| Crystal | Space group | Theory | Formation energy from the elements [eV atom⁻¹] |
|---|---|---|---|
| Ta₂CN | No. 194 | DFT-r2SCAN | -0.96 |